We ran r2SCAN's bands fitted to HSE06's (with spin-orbit coupling) on stannite-type Cu₂CdSiTe₄ and found that its band gap of the bands used, in HSE06 with spin-orbit coupling is 1.09 eV.
We ran r2SCAN's bands fitted to HSE06's (with spin-orbit coupling) on CdAlSbSe (space group R3m) and found that its band gap of the bands used, in HSE06 with spin-orbit coupling is 1.14 eV.